MgAl₂ in Fd3̄m, #227 was studied in r2SCAN, where its theoretical density equals 2.37 g/cm^3, its atomization energy per atom equals 2.98 eV atom⁻¹ and its D(EF) equals 0.317 per eV per atom.